With r2SCAN, we obtain for a chlorine–carbon defect pair (ClO–CO) in monoclinic ZrO2 (#14) (charge -1, on the O site with 4 Zr at 2.15 to 2.27 Å and the O site with 3 Zr at 2.05 to 2.16 Å, atom: Cl with 4 Zr at 2.43 to 2.93 Å, 7 O at 2.60 to 3.05 Å and 1 C at 2.82 Å, part of the defect) a ground-state q_Bader(Cl) of -0.69 e.

Calculations on the short-circuited W(110)/Pca2_1-Hf0.5Zr0.5O2(001)/W(110) heterostructure (8 cation planes thick, ordered alloy, bcc W strained to fit the film, abrupt single-domain model, polarization counted from cubic fluorite, with 1/2 H added for each outermost cation at its top interface, at the bottom electrode) with PBEsol with a finer k-mesh on r²SCAN+rVV10 geometries (remark: the same calculation in r2SCAN+rVV10 missed its lab check; includes any change in the interface's bonding) yield a change in electron barrier height on polarisation reversal (pointing away from the electrode minus towards it) of -0.26 eV.

Calculations on Al (#225) with r2SCAN yield a bulk modulus B (uniform strain, no internal relaxation) of 94 GPa.

With rev-vdW-DF2, we obtain for the splitting of adsorbed SiBr3N(CH3)2 into adsorbed SiBr2N(CH3)2 and one bromine adatom on the silicon-terminated (210) face of TiSi (axis lengths b < c < a) (remark: the saddle is mainly another motion than the bond's breaking) a breaking Si-Br bond distance at the TS of 2.27 Å, a ν_imag of the transition state (magnitude, slab frozen) of 46 cm^-1, a Q_ads^TS (Bader, net) of -0.25 e and a zero-point energy correction to the forward activation energy of 0.02 eV.

With ωB97M-V//ωB97X-D3(BJ), we obtain for gaseous NbO(OH) (name: hydroxooxoniobium) (remark: not checked against measurements; a ground state's spin is unsure) an adiabatic electron affinity E_ea of 1.07 eV and a vertical detachment energy (VDE) of the anion of 1.24 eV.

With B2GP-PLYP-D3(BJ)//ωB97X-D3(BJ), we obtain for the I⁻ + CH3⁺ ion-pair channel of gas-phase CH3I under electron impact (remark: not checked against measurements) a minimum energy thermochemically required for the reaction at 0 K of 9.14 eV.

With HSE06 on r²SCAN geometries, we obtain for an O atom (bonded to 3 In and 1 Ga at 1.95 to 2.34 Å) in non-crystalline InGaZnO4 (quenched structure 4, no defects) (remark: such values missed their lab check; a learned potential made the glass) a ¹⁷O NMR quadrupolar coupling parameter C_Q of 1.81 MHz.

Calculations on the gas-phase dissociative ionization e⁻ + Rh(iPr-amd) → Rh + iPr-amd⁺ (rearranged) + 2 e⁻ (iPr-amd: N,N'-diisopropylacetamidinato) with PBE0-D3(BJ)//ωB97X-D3(BJ) (remark: not checked against measurements; a ground state's spin is unsure; an atom's spin-orbit lowering may be too small) yield a minimum energy thermochemically required for the reaction at 0 K of 8.47 eV.

With r2SCAN, we obtain for Cl substituting for Al at the metastable form of the coincidence interface of Al3Sc(111) with N-terminated wurtzite AlN(000-1) (Γ = 1/1.16 atoms/nm², 4:13 interface supercell, twisted by 13.9°, AlN lattice strained 3.2% and 3.2%) (remark: not checked against measurements; an idealized interface, with no sites tried inside the AlN; the clean interface may be only metastable; the fracture surfaces are metastable; the conductor would break within itself first; includes a transfer of charge that parted faces wouldn't have) a FS segregation energy on the AlN side of the fracture with respect to substitutional solute in bulk Al3Sc (negative favors segregation) of -2.13 eV.

Calculations on an O atom (bonded to 2 In and 1 Zn; to 2 In, 1 Ga and 1 Zn without the defect; 3.72 Å from the defect) at interstitial H (charge -1; as a hydroxyl; nearest metals In at 2.6 Å, In at 2.6 Å, Zn at 2.7 Å, Zn at 2.8 Å and Zn at 3.0 Å) in amorphous InGaZnO_x (In/Ga/Zn molar ratio 2/1/2) with HSE06 on r²SCAN geometries (remark: such values missed their lab check; a learned potential made the glass; it may ionize in a larger cell; metals trap two of the electrons, and in HSE06 such forms are almost never as stable as charge +1; includes a lasting rearrangement of the glass) yield a ¹⁷O NMR quadrupolar coupling parameter C_Q of 5.01 MHz.

With r2SCAN, we obtain for an O atom (bonded to 4 Zn; 3.57 Å from the defect) at interstitial H (charge -1; as a hydroxyl; nearest metals Zn at 2.4 Å, In at 2.6 Å, In at 2.8 Å, In at 2.9 Å and In at 3.1 Å) in amorphous InGaZnO_x (In/Ga/Zn molar ratio 5/1/6) (remark: not checked against measurements; a learned potential made the glass; metals trap two of the electrons, and in HSE06 such forms are almost never as stable as charge +1; includes a lasting rearrangement of the glass; without the cell's charged background, about 0.2 eV higher per unit of positive charge; with the core hole its sign may differ) an initial-state O 1s core-level binding energy shift relative to the O average in the defect-free film of -0.22 eV and an initial-state O 1s core-level binding energy shift relative to the same atom in the defect-free structure of 0.12 eV.

With LDA, we obtain for polar orthorhombic (Pca21) ZrO2 with Gd on 12.5% of the cation sites and compensating vacancies on 3.12% of the O sites (stress-free, one quasi-random Zr28Gd4O62 cell) (remark: not checked against measurements; a more distorted form of the stress-free polar phase is lower) a unit-cell parameter a of 5.228 Å, a unit-cell dimension along the b axis of 5.064 Å and a lattice constant c of 5.114 Å.

Calculations on gaseous In(NH2)3 (name: triamidoindium) with ωB97M-V without VV10//ωB97X-D3(BJ) (remark: not checked against measurements) yield an isotropic static electronic polarizability of 9.55 Å3.

Calculations on non-polar orthorhombic (Pbcn) HfO2 with Ce on 6.25% of the cation sites (clamped to the polar phase's (001) plane at +2% biaxial strain, in its own lowest orientation, one quasi-random Hf30Ce2O64 cell) with r²SCAN+rVV10 yield a Q_Bader(Ce), mean of 2.44 e, a Q_Bader(Hf), mean of 2.75 e and a Q_Bader(O), mean of -1.36 e.

Calculations on the etch step (*O)3Si(OH) + H3PO4(g) → (*O)2Si(OH)(OPO(OH)2) + *OH (H3PO4 breaking the Si-O back bond) on amorphous SiO2 with 4.1 OH per nm² (at the Si that starts bonded to O at 1.59, O at 1.62, O at 1.64 and O at 1.65 Å, whose 1.65 Å bond breaks, 1.45 nm² cell) with r²SCAN+rVV10 (remark: one patch of a glass that a learned potential made; one site of one small amorphous model; the surface is metastable, as it has a lower form) yield a zero-point contribution to the activation barrier measured from the adsorbed reactant of -0.01 eV, a vibrational zero-point correction to the saddle-point energy relative to the infinitely separated reactants of 0.04 eV, a zero-point energy correction to the adsorption energy prior to reaction of 0.05 eV and a ZPE correction to ΔE_rxn (product relative to separated reactants) of 0.03 eV.

Calculations on an isolated pair of neutral Pd and Ag atoms (lowest electronic state found, classical scattering by the repulsive part of the potential, by centre-of-mass energy) with scalar-relativistic Hartree-Fock (remark: not checked against measurements) yield a σ_MT(E = 100 eV) of 5.18 Å², a σ_MT(E = 300 eV) of 3.28 Å², a σ_MT(E = 1000 eV) of 1.86 Å² and a σ_MT(E = 3000 eV) of 1.03 Å².

With a collision-limit estimate on ωB97M(2)//PBE0-D3(BJ), we obtain for the gas-phase reaction SnHMe3 → SnHMe2 + Me (remark: not checked against measurements) a log10 of the upper limit to the high-pressure-limit rate constant (s⁻¹) at 200 °C of -14.2, a log10 of the upper limit to the high-pressure-limit rate constant (s⁻¹) at 300 °C of -8.5 and a log10 of the upper limit to the high-pressure-limit rate constant (s⁻¹) at 400 °C of -4.5.

Calculations on As diffusion in the fcc Cu matrix, away from grain boundaries with PBEsol (remark: the same calculation in r2SCAN missed its lab check) yield a diffusion barrier of the As_CuV_Cu pair of 0.82 eV.

Calculations on BHOH adsorbed on Ru(0001) with optB88-vdW//rev-vdW-DF2 (remark: the same calculation in rev-vdW-DF2 missed its lab check; a bond is so stretched that an adsorbate may be little more than its pieces) yield an E_f [BH3(g)/H2O(g)/H2(g) reference] of -3.02 eV.

Calculations on a Ga atom (bonded to 4 O; to 5 O without the defect; 2.12 Å from the defect) at an O vacancy holding one H (charge +1; as H on metal; the missing O was bonded to 3 Ga; nearest metals Ga at 1.8 Å, Ga at 2.0 Å, Ga at 2.1 Å, Ga at 2.8 Å and Ga at 3.4 Å) in amorphous In-Ga-Zn oxide (In:Ga:Zn = 1:4:1) with HSE06 on r²SCAN geometries (remark: such values missed their lab check; a learned potential made the glass) yield a ⁷¹Ga quadrupole coupling C_Q (eQV_zz/h) of -21.4 MHz.

With HSE06, we obtain for H-adatom-decorated Cr_W in isolated 1L 2H-WS2 (remark: may be a broken-symmetry spin state; such sites, shapes and spins missed their lab check) a total magnetic moment (spin only) in charge state +1 of 0.0 Bohr magnetons and a total magnetic moment (spin only) in charge state 0 of 1 Bohr magnetons.

With ωB97X-D3(BJ), we obtain for gaseous Ru(CO)4(PMe3)⁻ (doublet, anion of: tetracarbonyl(trimethylphosphine)ruthenium) (remark: the ion is at best metastable) a Hirshfeld spin pop. per CO ligand (max) of 0.68 and a spin population on PMe₃ (Hirshfeld) of 0.02.

Calculations on the reaction MoNBr3* → MoNBr2* + Br* on Mo/N-terminated β-Mo2N(001) with rev-vdW-DF2 (remark: the barrier may be far too high, as the path may not begin at the reactant's lowest pose) yield a breaking Mo-Br bond distance at the TS of 3.35 Å, a ν_imag of the transition state (magnitude, slab frozen) of 38 cm^-1, a Q_ads^TS (Bader, net) of -1.32 e and a zero-point energy correction to the forward activation energy of -0.01 eV.

With ωB97M-V//ωB97X-D3(BJ), we obtain for gaseous Mo(SiMe3)F5 (name: pentafluoro(trimethylsilyl)molybdenum) (remark: spin-contaminated; lacks the spin-orbit correction) a Mo(4d) character of the attached electron's orbital after anion fragmentation of 74 %, a Mo(5s) character of the attached electron's orbital after anion fragmentation of 18 %, a F(2p) character of the attached electron's orbital after anion fragmentation of 6 % and an RMS radius of the excess-electron orbital in the fragmented anion of 1.4 Å.

Calculations on an O vacancy with added H (charge +1; 2.8 Å into the amorphous SiO2 from the interface; nearest its centre are H at 0.0 Å, Si at 1.5 Å and O at 2.5 Å) in a stack of amorphous InGaZnO4 with an amorphous SiO2 overlayer (model #2) with PBEsol on HSE06 geometries (remark: atoms' shifts narrowly missed their lab check; one small model of the interface; atoms move off their sites) yield a defect-induced Si 2p BE shift in the initial-state approximation (one atom, 3.1 Å from the defect center) of 0.64 eV, a defect-induced Si 2p BE shift in the initial-state approximation (one atom, 3.2 Å from the defect center) of 0.74 eV, a defect-induced Si 2p BE shift in the initial-state approximation (one atom, 3.3 Å from the defect center) of 0.48 eV, a defect-induced O 1s BE shift in the initial-state approximation (one atom, 3.3 Å from the defect center) of 0.46 eV, an initial-state contribution to the defect-induced O 1s binding-energy shift ΔE_B of an individual atom 3.5 Å from the defect center (algebraically lower of 2 distinct shifts at that distance) of 0.37 eV and an initial-state O 1s BE shift due to the defect for the atom with the higher of 2 distinct values 3.5 Å from its center of 0.62 eV.

With HSE06, we obtain for an iridium interstitial defect (Ir_i) in beta-Si3N4 (total magnetic moment 1 μB for q = 0 and 0 μB for q = -1) (remark: such values missed their lab check) a Franck–Condon relaxation energy in charge state 0 after a vertical transition from charge state -1 of 1.52 eV, a mean number of phonons emitted (Huang–Rhys factor) on relaxing in charge state 0 from the charge -1 geometry of 71, a 1D effective phonon energy ħΩ, charge 0, 0/-1 CCD of 19 meV, a Franck–Condon relaxation energy in charge state -1 after a vertical transition from charge state 0 of 1.40 eV, a mean number of phonons emitted (Huang–Rhys factor) on relaxing in charge state -1 from the charge 0 geometry of 57 and a 1D effective phonon energy ħΩ, charge -1, 0/-1 CCD of 21 meV.

With transition-state theory with Eckart tunneling on PW6B95-D3(BJ)//ωB97X-D3(BJ), we obtain for the homogeneous gas reaction SiCl(CH3)3 + H → SiCl(CH2)(CH3)2 + H2 (abstraction by H) a log10 of the high-pressure-limit rate constant (cm³ molecule⁻¹ s⁻¹) at 100 °C of -14.5, a log10 of the high-pressure-limit rate constant (cm³ molecule⁻¹ s⁻¹) at 200 °C of -13.7, a log10 of the high-pressure-limit rate constant (cm³ molecule⁻¹ s⁻¹) at 300 °C of -13.1 and a log10 of the high-pressure-limit rate constant (cm³ molecule⁻¹ s⁻¹) at 400 °C of -12.7.

Calculations on the gas-phase reaction Cu(hfac)(vtms) → Cu(hfac) + vtms (hfac: hexafluoroacetylacetonate, vtms: vinyltrimethylsilane, SiC5H12) with rev-vdW-DF2//PBE0-D3(BJ) (remark: not checked against measurements) yield an enthalpy of reaction at 298 K of 189.6 kJ mol⁻¹.

Calculations on the gas-phase reaction Ru(hfac)3 + H2O → Ru(OH)(hfac)2 + Hhfac (hfac: hexafluoroacetylacetonato) with PBE0-D3(BJ) yield an absolute wavenumber of the transition state's imaginary normal mode of 960 cm^-1, a transition-state O-H bond length (bond being broken) of 1.337 Å, a transition-state Ru-O bond length (bond being broken) of 2.142 Å, a d_TS(O-H), forming bond of 1.132 Å and a d_TS(Ru-O), forming bond of 1.957 Å.

With CCSD(T)//ωB97X-D3(BJ), we obtain for the gas-phase dissociation CuCp → Cu + Cp (remark: not checked against measurements) a bond strength (BDE, 0 K) of 2.63 eV.

With r²SCAN+rVV10, we obtain for V (single atom) / free-standing pristine 1L GaSe (remark: not checked against measurements; the highest hop lies on one face, not in the crossing) an energy barrier for passing through the monolayer from its lowest-energy site of 1.55 eV.

With r²SCAN+rVV10, we obtain for a C atom (in CH3; bonded to 3 H, and to Ir of the surface) of reacted ZnMe2 (split into CH3Zn (on Ir) and CH3 (on Ir)) on Ir(111) with a quarter monolayer of O adsorbed at fcc hollows in a (2×2) pattern (θ = 0.98 nm⁻²) (remark: other products may be lower) an internuclear distance of the carbon-hydrogen bond of 1.09 Å, a d(C–Ir_surf) of 2.11 Å and a height relative to the topmost heavy atom of the surface before adsorption of 1.0 Å.